Simulation summary

1T-PtS2 (P-3m1), (0001) surface
functional: r2SCAN+D4
E_vac − E_VBM: 5.91 eV

(100) K₃Y(BO₃)₂ surface (Pnnm, orthorhombic)
functional: DFT (r2SCAN)
E_vac − E_VBM: 3.61 eV

Ba2Mg(BO3)2 (R-3m), (0001) surface
functional: DFT (r2SCAN)
E_vac − E_VBM: 3.59 eV

Zn3GaAlO6 (R3m), (11-20) surface
functional: DFT (r2SCAN)
E_vac − E_VBM: 6.08 eV

(111) Cs₂LiTbCl₆ surface (Fm-3m, cubic)
functional: DFT (r2SCAN)
remark: 4f levels left out
E_vac − E_VBM: 6.69 eV

(0001) Pb₂Bi₂Se₅ surface (P-3m1, trigonal)
functional: r2SCAN+rVV10
E_vac − E_VBM: 6.08 eV

(102) Cd₄Te₂SeS surface (I-42m, tetragonal)
functional: r2SCAN+rVV10
E_vac − E_VBM: 5.75 eV

(010) In₃AsSe₃ surface (Cm, monoclinic)
functional: r2SCAN+rVV10
E_vac − E_VBM: 5.48 eV

(101) Zn₂SiTe₄ surface (I-42m, tetragonal)
functional: r2SCAN+rVV10
E_vac − E_VBM: 5.43 eV

(010) Co₂Ge₃O₈ surface (Pmn2₁, orthorhombic)
functional: DFT (r2SCAN)
E_vac − E_VBM: 6.02 eV

(20-1) HfMoO₄ surface (C2/m, monoclinic)
functional: DFT (r2SCAN)
E_vac − E_VBM: 5.29 eV

(001) ScAs₅O₁₄ surface (Pnma, orthorhombic)
functional: DFT (r2SCAN)
E_vac − E_VBM: 8.52 eV

(100) Ag₂SiSeS₂ surface (Cmc2₁, orthorhombic)
functional: r2SCAN+rVV10
E_vac − E_VBM: 5.90 eV

(011) CrVO4-type thallic phosphate surface
functional: r2SCAN+rVV10
E_vac − E_VBM: 8.15 eV

(110) CaGe₂O₅ surface (P-1, triclinic)
functional: r2SCAN+rVV10
E_vac − E_VBM: 6.93 eV

(0001) trigonal Bi₂Ge₂Te₅ surface
functional: r2SCAN+D4
E_vac − E_VBM: 5.17 eV